Formula & System & Theory & Remark & C_Q(¹⁷O) [MHz] \\
\hline
non-crystalline InGaZnO₄ formed by cooling at 270 kelvin per picosecond & O atom (bonded to 1 Ga and 2 Zn; 3.28 Å from the defect) at an O vacancy holding one H (charge +1; as H on metal; the missing O was bonded to 1 In and 3 Zn; nearest metals Zn at 1.9 Å, Zn at 1.9 Å, Zn at 2.3 Å, In at 2.4 Å and Ga at 3.6 Å) & LAK on r2SCAN geometries & such values missed their lab check; a learned potential made the glass & 3.54 \\